Calculated properties

1. AlN (wurtzite), Sc content 27.1% of cation sites, (0001) epitaxial film, +1% biaxial strain, alloy modeled by one Al35Sc13N48 SQS, polarization reversal of 48 formula units along the lowest path found without constraints: r2SCAN (remark: not checked against measurements) switching barrier 64.1 meV per formula unit
2. polar orthorhombic HfO2 containing Si on 3.12% of cation sites and uncompensated V_O on 3.12% of O sites, zero stress, single Hf31SiO62 SQS, homogeneous polarization switching via Pbcm, O ions crossing the cation planes: r2SCAN (remark: not checked against measurements) switching barrier 177.8 meV per formula unit, energy of the reversed state relative to the start, with the dopants left in place 10.3 meV per formula unit, spontaneous polarization (half the charge switched along c) 73.5 μC/cm²
3. GaN (wurtzite), In content 33.3% of cation sites, Ga32In16N48 SQS (one configuration), (0001) film strained biaxially by -2%, homogeneous +P to -P or reverse switching through the layered hexagonal structure: LDA (remark: not checked against measurements) switching barrier 613.7 meV per formula unit, energy of the reversed state relative to the start, with the dopants left in place 0.1 meV per formula unit, spontaneous polarization (half the charge switched along c) 135.3 μC/cm²
4. polar orthorhombic (Pca21) HfO2 with Ba on 3.12% of the cation sites and compensating vacancies on 1.56% of the O sites, (001) film at 0% biaxial strain, one quasi-random Hf31BaO63 cell, uniform polarization reversal through the tetragonal structure: r2SCAN+rVV10 (remark: not checked against measurements; the tetragonal structure is distorted) switching barrier 78.7 meV per formula unit, energy of the reversed state relative to the start, with the dopants left in place 53.9 meV per formula unit, spontaneous polarization (half the charge switched along c) 48.6 μC/cm²
5. O-deficient orthorhombic Pca2_1 HfO2 with uncompensated vacancies on 6.25% of the O sites, stress: 0, cell: Hf32O60, polarization switching: homogeneous, path: via tetragonal: LDA (remark: not checked against measurements) switching barrier 68.5 meV per formula unit, energy of the reversed state relative to the start, with the dopants left in place 0.2 meV per formula unit, spontaneous polarization (half the charge switched along c) 60.0 μC/cm²
6. AlN (wurtzite), Sc content 8.33% of cation sites, Al44Sc4N48 SQS (one configuration), (0001) film strained biaxially by +2%, homogeneous +P to -P or reverse switching through the layered hexagonal structure: HSE06 on r2SCAN+rVV10 geometries (remark: not checked against measurements) switching barrier 232.9 meV per formula unit
7. polar orthorhombic HfO2 (space group 29) with cation-site Al at 6.25% and compensating O vacancies on 1.56% of the O sublattice, ε = 0% (biaxial), (111) film, Hf30Al2O63 SQS supercell, uniform P reversal, spacer and polar layers trading places: PBEsol (remark: not checked against measurements; another path to the same state is lower) switching barrier 59.4 meV per formula unit
8. wurtzite Al0.67Sc0.33N carrying Mg on the cation sublattice at 4.17% site occupancy and O on the anion sublattice at 4.17% site occupancy, zero pressure, single Al30Sc16Mg2N46O2 SQS realization, lowest switching path found with all atoms free to move independently, 48 f.u.: r2SCAN+rVV10 (remark: not checked against measurements) switching barrier 60.6 meV per formula unit